Computed values

Crystal; Symmetry; Case; Theory; Result; experiment
Na3As-type lithium phosphide; -; -; DFT (PBE); calculated min. direct gap 2.146 eV; -
Zr₄CN₃; P4/mmm, no. 123; at the lattice parameters of Ti₄CN₃; WC; density of states N(E) averaged over approximately EF ± 0.2 eV 0.261 states/eV per atom; -
2H-SiGe; -; (0001)-plane biaxial strain: +3.6%, cell clamped out of plane; DFT (r2SCAN); "energy relative to the unstrained structure 34.78 meV atom⁻¹; average in-plane normal stress (+ tensile, − compressive) 6.839 GPa"; -
rock-salt NaBr; Fm-3m; -1.5% biaxial strain in the (110) plane, other dimensions held; WC; calculated min. direct gap 4.134 eV; unstrained NaBr (NaCl structure, Fm-3m): band gap = 7.5 eV
hcp zinc; P6₃/mmc, no. 194; -; DFT (PBEsol); "density of states N(E) averaged over approximately EF ± 0.2 eV 0.187 states/eV per atom; Fermi velocity averaged over the Fermi surface 14.91 10⁵ m/s"; -
Li₃Si; Pm3̄m, no. 221; -; DFT (PBEsol); mean atomic volume 15.0 Å3/atom; -
Cs2PtI6; Fm-3m; -; optB88-vdW; "GH 7.14 GPa; VRH Young's modulus 18.31 GPa; elastic stiffness constant C11 19.96 GPa; elastic stiffness constant C12 10.99 GPa; elastic stiffness constant C44 9.76 GPa"; -
CaMgS2; P4/mmm; -; GW (G0W0 from PBE); calculated VBM–CBM gap 3.48 eV; -